DFT results

Crystal, Symmetry, System, Theory, Remark, Result
a-InGaZnO (In:Ga:Zn = 3:2:1), -, "O atom (neighbours Zn at 2.02 Å (which has 4 O), Zn at 2.08 Å (4 O), In at 2.13 Å (5 O), In at 2.44 Å (6 O), In at 2.45 Å (5 O); 2.45 Å from the defect) at interstitial H (charge -1; as H on metal; nearest metals In at 1.9 Å, In at 1.9 Å, Zn at 2.3 Å, In at 2.7 Å and Ga at 3.3 Å)", r2SCAN ΔSCF, "not checked against measurements; a learned potential made the glass; usually not the lowest form at this charge; without the cell's charged background, about 0.2 eV higher per unit of positive charge", core-level O 1s binding-energy shift (relative to its element's mean in the defect-free film) -0.44 eV
"bare θ-TaN(0001), ending in Ta", -, "O atom (bonded to 3 Ta of the surface) of reacted acetic acid (split into C2H3O (on Ta), O (on Ta) and H (on Ta)), θ = 1.12 nm⁻²", r2SCAN ΔSCF on r2SCAN+rVV10 geometries, "not checked against measurements; the surface is metastable, as it has a lower form; other products may be lower", "core-level O 1s binding-energy shift (relative to O bonded to C in gaseous AcOH, after adding the adsorbate-free surface's work function) -2.58 eV; initial-state part of the O 1s shift (relative to O bonded to C in gaseous AcOH, after adding the adsorbate-free surface's work function) 1.65 eV; final-state (screening) part of the O 1s shift (relative to O bonded to C in gaseous AcOH, after adding the adsorbate-free surface's work function) -4.23 eV"
bare 4H-SiC(11-20), -, "O atom (in CH3O; bonded to C, and to Si of the surface) of reacted MeOH (split into CH3O (on Si) and H (on C)), coverage 0.93 per nm²", HSE06 ΔSCF on r2SCAN+rVV10 geometries, not checked against measurements; other products may be lower, core-level O 1s binding-energy shift (relative to O bonded to H and C in gaseous MeOH) -2.53 eV
monoclinic HfO2(001) slab supported on non-crystalline SiO2, -, O atom (bonded to 2 Si at 1.60 to 1.61 Å with an angle of 145°; 7.5 Å from the defect's centre; 4.9 Å into the amorphous SiO2 from the other interface) at interstitial H (charge +1; 1.3 Å into the amorphous SiO2 from the interface) in a stack, PBEsol ΔSCF on HSE06 geometries, atoms' shifts narrowly missed their lab check; one small model of the interface, core-level O 1s binding-energy shift (relative to the same atom without the defect) 0.16 eV; initial-state part of the O 1s shift (relative to the same atom without the defect) 0.15 eV; final-state (screening) part of the O 1s shift (relative to the same atom without the defect) 0.01 eV
amorphous oxide of Ga and Zn in the atomic ratio 1:5, -, "O atom (neighbours Zn at 1.95 Å (which has 4 O), Zn at 1.97 Å (4 O), Zn at 2.00 Å (4 O), Zn at 2.14 Å (4 O)), undefected host, quenched structure no. 5", LAK ΔSCF on r2SCAN geometries, not checked against measurements; a learned potential made the glass, core-level O 1s binding-energy shift (relative to its element's mean in the defect-free film) -0.20 eV
amorphous oxide of In and Zn in the atomic ratio 1:5, -, "O atom (of a hydroxyl; neighbours Zn at 2.03 Å (which has 4 O), Zn at 2.13 Å (5 O), In at 2.19 Å (5 O); H at 1.011 Å; 1.01 Å from the defect) at interstitial H (charge -1; as a hydroxyl; nearest metals Zn at 2.5 Å, Zn at 2.6 Å, Zn at 2.6 Å, Zn at 2.7 Å and In at 2.7 Å)", r2SCAN ΔSCF, "a learned potential made the glass; it may ionize in a larger cell; metals trap two of the electrons, and in HSE06 such forms are almost never as stable as charge +1; includes a lasting rearrangement of the glass; without the cell's charged background, about 0.2 eV higher per unit of positive charge", core-level O 1s binding-energy shift (relative to its element's mean in the defect-free film) 1.40 eV
pristine aluminum (111) substrate, -, "O atom (bonded to 3 Al of the surface) of reacted CO2 (split into O (on Al) and CO (on Al)), θ = 0.91 nm⁻²", PBEsol ΔSCF on r2SCAN+rVV10 geometries, not checked against measurements; other products may be lower, "core-level O 1s binding-energy shift (relative to O bonded to C in gaseous CO2, after adding the adsorbate-free surface's work function) -6.29 eV"
amorphous Ga-Zn oxide (Ga:Zn = 1:2), -, "O atom (of a hydroxyl; neighbours Ga at 2.04 Å (which has 5 O), Zn at 2.08 Å (4 O); H at 0.979 Å; 0.98 Å from the defect) at interstitial H (charge +1; as a hydroxyl; nearest metals Ga at 2.4 Å, Zn at 2.5 Å, Zn at 2.6 Å, Zn at 2.8 Å and Ga at 2.9 Å)", HSE06 ΔSCF on r2SCAN geometries, "a learned potential made the glass; includes a lasting rearrangement of the glass; without the cell's charged background, about 0.2 eV higher per unit of positive charge", core-level O 1s binding-energy shift (relative to its element's mean in the defect-free film) 1.03 eV
non-crystalline HfO2 layer over a non-crystalline InGaZnO4 underlayer, -, O atom (bonded to 1 Ga at 1.86 Å and 2 Hf at 2.02 to 2.13 Å; 0.7 Å into the amorphous HfO2 from the interface) in a stack, r2SCAN ΔSCF on HSE06 geometries, atoms' shifts narrowly missed their lab check; one small model of the interface, core-level O 1s binding-energy shift (relative to the mean line inside the amorphous HfO2) 1.03 eV
"Ge(100)-(2×1), with one OH and one H on each dimer, and every OH on the same side of the row", -, "O atom (in HO4Ru; bonded to Ru, and to 2 Ge of the surface) of reacted RuO4 (turned into HO4Ru (with H from the slab, on Ge)), coverage 0.78 per nm²", HSE06 ΔSCF on r2SCAN+rVV10 geometries, not checked against measurements; other products may be lower, core-level O 1s binding-energy shift (relative to O bonded to Ru in gaseous RuO4) -3.89 eV
"stack of HfO2 (monoclinic, (010) orientation) between TiN(001) electrodes with its oxygen content raised by 7.5 atoms/nm²", -, O atom (bonded to 2 Ti at 1.92 to 2.11 Å and 1 Hf at 2.07 Å; 2.9 Å from the defect's centre; 1.8 Å into the monoclinic HfO2(010) from the electrode's outer plane) at N on O's site (1.5 Å into the monoclinic HfO2(010) from the electrode's outer plane) in a stack, r2SCAN ΔSCF, atoms' shifts narrowly missed their lab check; one small model of the interface; includes a wider rearrangement of the stack, core-level O 1s binding-energy shift (relative to the same atom without the defect) -0.69 eV
non-crystalline Al2O3 on the (-201) plane of beta-phase Ga2O3, -, O atom (bonded to 3 Al at 1.76 to 2.04 Å; 1.7 Å from the defect's centre; 3.5 Å into the amorphous Al2O3 from the interface) at an O vacancy (charge +2; 1.9 Å into the amorphous Al2O3 from the interface) in a stack, HSE06 ΔSCF, atoms' shifts narrowly missed their lab check; one small model of the interface; the glass has partly ordered, core-level O 1s binding-energy shift (relative to the same atom without the defect) 1.75 eV
SiO2/relaxed Si0.5Ge0.5(001), -, O atom (bonded to 2 Si at 1.61 to 1.65 Å with an angle of 134°; 3.4 Å from the defect's centre; 1.3 Å into the amorphous SiO2 from the interface) at a Ge dangling bond (backed by two Si and one Ge) (charge -1; 0.7 Å into the Si0.5Ge0.5 from the interface) in a stack, PBEsol ΔSCF on HSE06 geometries, atoms' shifts narrowly missed their lab check; one small model of the interface; the alloy is an ordered stand-in, core-level O 1s binding-energy shift (relative to the mean line inside the amorphous SiO2 without the defect) -1.32 eV; initial-state part of the O 1s shift (relative to the mean line inside the amorphous SiO2 without the defect) -0.54 eV; final-state (screening) part of the O 1s shift (relative to the mean line inside the amorphous SiO2 without the defect) -0.78 eV
amorphous In-Ga-Zn oxide (In:Ga:Zn = 1:4:1), -, "O atom (of a hydroxyl; neighbours Ga at 1.90 Å (which has 4 O), Ga at 2.05 Å (5 O); H at 0.984 Å; 0.98 Å from the defect) at interstitial H (charge +1; as a hydroxyl; nearest metals Ga at 2.4 Å, Ga at 2.4 Å, Ga at 2.8 Å, Zn at 3.0 Å and Ga at 3.1 Å)", HSE06 ΔSCF on r2SCAN geometries, "a learned potential made the glass; without the cell's charged background, about 0.2 eV higher per unit of positive charge", core-level O 1s binding-energy shift (relative to its element's mean in the defect-free film) 1.82 eV
hydroxylated anatase TiO2 (001) facet with 4.7 singly coordinated OH groups per nm², -, "O atom (in ClMoO2; bonded to Mo, and to Ti of the surface) of the adsorbed product of the step O-H* + MoO2Cl2 → O-MoO2Cl* + HCl, θ = 0.78 nm⁻²", r2SCAN ΔSCF on r2SCAN+rVV10 geometries, not checked against measurements; the real surface's full reconstruction is left out; the product may have lower forms, core-level O 1s binding-energy shift (relative to O bonded to Mo in gaseous MoO2Cl2) -1.96 eV; initial-state part of the O 1s shift (relative to O bonded to Mo in gaseous MoO2Cl2) -0.38 eV
"InGaZnO4 (amorphous, low density, 5.24 g/cm³)", -, "O atom (neighbours Ga at 1.83 Å (which has 4 O), In at 2.06 Å (5 O), In at 2.08 Å (6 O); 2.65 Å from the defect) at an O vacancy holding one H (charge -1; as H on metal; the missing O was bonded to 1 In, 1 Ga and 1 Zn; nearest metals Ga at 1.5 Å, Zn at 1.7 Å, In at 2.3 Å, Zn at 3.0 Å and Zn at 3.3 Å)", LAK ΔSCF on r2SCAN geometries, "not checked against measurements; a learned potential made the glass; it may ionize in a larger cell; metals trap two of the electrons, and in HSE06 such forms are almost never as stable as charge +1; without the cell's charged background, about 0.2 eV higher per unit of positive charge", core-level O 1s binding-energy shift (relative to its element's mean in the defect-free film) 0.11 eV
amorphous Al2O3 on amorphous SiO2, -, O atom (bonded to 2 Si at 1.61 to 1.62 Å with an angle of 124°; 5.2 Å from the defect's centre; 2.7 Å into the amorphous SiO2 from the interface) at an O vacancy (charge 0; 0.5 Å into the amorphous Al2O3 from the interface) in a stack, PBEsol ΔSCF on HSE06 geometries, atoms' shifts narrowly missed their lab check; one small model of the interface, core-level O 1s binding-energy shift (relative to the same atom without the defect) -0.04 eV; initial-state part of the O 1s shift (relative to the same atom without the defect) -0.02 eV; final-state (screening) part of the O 1s shift (relative to the same atom without the defect) -0.02 eV
monoclinic HfO2, P21/c, "C on O's site next to Lu on Hf's site, charge +3, on the O site with 3 Hf at 2.04 to 2.14 Å, atom: O with 3 Hf at 2.13 to 2.25 Å and 1 Lu at 2.21 Å, 2.2 Å from the defect", PBEsol ΔSCF on r2SCAN geometries, such values missed their lab check, core-level O 1s binding-energy shift (relative to the same site in the perfect crystal) 0.79 eV; core-level O 1s binding-energy shift (relative to the mean over O's sites in the perfect crystal) 1.02 eV
a-InGaZnO (In:Ga:Zn = 2:1:3), -, "O atom (of a hydroxyl; neighbours Zn at 2.02 Å (which has 5 O), In at 2.17 Å (6 O), Zn at 2.18 Å (5 O); H at 0.981 Å; 0.98 Å from the defect) at interstitial H (charge +1; as a hydroxyl; nearest metals Zn at 2.4 Å, Ga at 2.4 Å, In at 2.4 Å, Zn at 2.6 Å and In at 2.7 Å)", r2SCAN ΔSCF, "a learned potential made the glass; includes a lasting rearrangement of the glass; without the cell's charged background, about 0.2 eV higher per unit of positive charge", core-level O 1s binding-energy shift (relative to its element's mean in the defect-free film) 1.34 eV
amorphous In-Ga-Zn oxide (In:Ga:Zn = 1:1:2), -, "O atom (neighbours Zn at 2.00 Å (which has 4 O), Zn at 2.02 Å (4 O), Zn at 2.03 Å (4 O), In at 2.17 Å (6 O); 3.62 Å from the defect) at an O vacancy with one H 3.4 Å away (charge -1; as H on metal; the missing O was bonded to 1 Ga and 3 Zn; the metals nearest to the vacant site are Zn at 1.5 Å, Ga at 1.6 Å, Zn at 2.8 Å, Zn at 3.3 Å and Zn at 3.4 Å)", r2SCAN ΔSCF, "not checked against measurements; a learned potential made the glass; metals trap two of the electrons, and in HSE06 such forms are almost never as stable as charge +1; without the cell's charged background, about 0.2 eV higher per unit of positive charge", core-level O 1s binding-energy shift (relative to its element's mean in the defect-free film) -0.42 eV
Al2O3-covered Si(001), -, O atom (bonded to 1 Si at 1.67 Å and 1 Al at 1.85 Å with an angle of 134°; 3.7 Å from the defect's centre; 0.2 Å into the amorphous Al2O3 from the interface) at interstitial H (charge -1; 0.9 Å into the Si from the interface) in a stack, r2SCAN ΔSCF on HSE06 geometries, atoms' shifts narrowly missed their lab check; one small model of the interface, core-level O 1s binding-energy shift (relative to the same atom without the defect) -1.64 eV
SiO2 film on the Si(001) substrate in model 2, -, O atom (bonded to 2 Si at 1.61 Å with an angle of 128°; 2.3 Å from the defect's centre; 0.1 Å into the amorphous SiO2 from the interface) at a regular Si-Si bond with added Cl (charge 0; spin moment 1 μB; 1.0 Å into the Si from the interface) in a stack, r2SCAN ΔSCF on HSE06 geometries, "atoms' shifts narrowly missed their lab check; one small model of the interface; the mean of any spin-split line; the named bond stays whole, and another breaks", core-level O 1s binding-energy shift (relative to the same atom without the defect) 0.20 eV
amorphous oxide of In and Zn in the atomic ratio 2:1, -, "O atom (neighbours In at 2.10 Å (which has 3 O), In at 2.10 Å (5 O), In at 2.24 Å (6 O); 2.3 Å from the defect) at an O vacancy (charge 0; the missing O was bonded to 4 In; nearest metals In at 1.4 Å, In at 2.0 Å, In at 2.4 Å, In at 2.8 Å and Zn at 3.7 Å)", r2SCAN ΔSCF, not checked against measurements; a learned potential made the glass, core-level O 1s binding-energy shift (relative to its element's mean in the defect-free film) -0.16 eV
bare Mo(110), -, "O atom (bonded to H and C, and to Mo of the surface) of intact adsorbed 2,2,6,6-tetramethyl-3,5-heptanedione (enol), coverage 0.65 per nm²", r2SCAN ΔSCF on r2SCAN+rVV10 geometries, not checked against measurements, "core-level O 1s binding-energy shift (relative to O bonded to H and C in gaseous Hthd, after adding the adsorbate-free surface's work function) -0.09 eV; initial-state part of the O 1s shift (relative to O bonded to H and C in gaseous Hthd, after adding the adsorbate-free surface's work function) 2.43 eV; final-state (screening) part of the O 1s shift (relative to O bonded to H and C in gaseous Hthd, after adding the adsorbate-free surface's work function) -2.52 eV"
amorphous Al2O3 on amorphous InGaZn4O7, -, "O atom (bonded to 1 Ga at 1.84 Å, 2 Zn at 1.95 to 2.05 Å and 1 In at 2.21 Å; 3.0 Å from the defect's centre; 4.1 Å into the amorphous InGaZn4O7 from the interface) at C on O's site with added H (charge 0; spin moment 1 μB; 1.4 Å into the amorphous InGaZn4O7 from the interface) in a stack", HSE06 ΔSCF, atoms' shifts narrowly missed their lab check; one small model of the interface; the mean of any spin-split line; includes a wider rearrangement of the stack; atoms move off their sites, core-level O 1s binding-energy shift (relative to the same atom without the defect) 0.63 eV
rutile GeO2, -, "(As_Ge–Si_Ge) defect complex, charge +1, atom: O with 1 As at 1.84 Å, 1 Ge at 1.92 Å and 1 Si at 1.93 Å, 1.8 Å from the defect", PBEsol ΔSCF on r2SCAN geometries, such values missed their lab check, core-level O 1s binding-energy shift (relative to the perfect crystal) 0.63 eV
amorphous ZrO2 on amorphous Al2O3, -, O atom (bonded to 4 Zr at 2.19 to 2.36 Å; 4.5 Å from the defect's centre; 5.4 Å into the amorphous ZrO2 from the other interface) at an O vacancy (charge +2; 5.6 Å into the amorphous ZrO2 from the interface) in a stack, HSE06 ΔSCF, atoms' shifts narrowly missed their lab check; one small model of the interface; includes a wider rearrangement of the stack, core-level O 1s binding-energy shift (relative to the same atom without the defect) 0.32 eV
hexagonal La2O3, P-3m1, "Al on La's site next to Zr on La's site, charge +1, atom: O with 1 Al at 1.80 Å, 1 Zr at 2.14 Å and 2 La at 2.47 Å, 1.8 Å from the defect", PBEsol ΔSCF on r2SCAN geometries, such values missed their lab check, core-level O 1s binding-energy shift (relative to the same site in the perfect crystal) 0.80 eV; core-level O 1s binding-energy shift (relative to the mean over O's sites in the perfect crystal) 0.93 eV
beta-Ga2O3, -, "(Hf_Ga–V_Ga) defect complex, charge -2, on the Ga site with 4 O at 1.84 to 1.87 Å, atom: O with 2 Ga at 1.95 to 1.96 Å and 1 Hf at 2.04 Å, 2.0 Å from the defect", PBEsol ΔSCF on r2SCAN geometries, such values missed their lab check, core-level O 1s binding-energy shift (relative to the same site in the perfect crystal) -1.15 eV; core-level O 1s binding-energy shift (relative to the mean over O's sites in the perfect crystal) -1.37 eV
Al2O3/4H-SiC(0001), -, O atom (bonded to 3 Al at 1.76 to 1.89 Å; 3.9 Å from the defect's centre; 4.3 Å into the amorphous Al2O3 from the interface at the C face (000-1) of 4H-SiC) at an O vacancy (charge 0; 2.1 Å into the amorphous Al2O3 from the interface at the C face (000-1) of 4H-SiC) in a stack, HSE06 ΔSCF, atoms' shifts narrowly missed their lab check; one small model of the interface, core-level O 1s binding-energy shift (relative to the mean line inside the amorphous Al2O3 without the defect) -0.71 eV
amorphous In-Ga-Zn oxide (In:Ga:Zn = 3:1:1), -, "O atom (neighbours In at 2.12 Å (which has 4 O), In at 2.13 Å (4 O), In at 2.28 Å (6 O), In at 2.40 Å (6 O); 2.31 Å from the defect) at an O vacancy (charge +2; the missing O was bonded to 2 In and 2 Zn; nearest metals Zn at 2.1 Å, In at 2.2 Å, In at 2.4 Å, Zn at 3.1 Å and In at 3.8 Å)", r2SCAN ΔSCF, "not checked against measurements; a learned potential made the glass; without the cell's charged background, about 0.2 eV higher per unit of positive charge", core-level O 1s binding-energy shift (relative to its element's mean in the defect-free film) 0.82 eV
amorphous Al2O3 with 7.2 OH per nm², -, "O atom (bonded to C and Hf; one of 3 alike) of intact adsorbed Hf(OEt)4, coverage 0.45 per nm²", r2SCAN ΔSCF on r2SCAN+rVV10 geometries, "not checked against measurements; one small patch, and a learned potential made the glass; the surface is metastable, as it has a lower form; a bond of the surface opens", "core-level O 1s binding-energy shift (relative to O bonded to C and Hf in gaseous Hf(OEt)4, a mean over 4 such atoms) -1.23 eV; initial-state part of the O 1s shift (relative to O bonded to C and Hf in gaseous Hf(OEt)4, a mean over 4 such atoms) -0.40 eV; final-state (screening) part of the O 1s shift (relative to O bonded to C and Hf in gaseous Hf(OEt)4, a mean over 4 such atoms) -0.83 eV"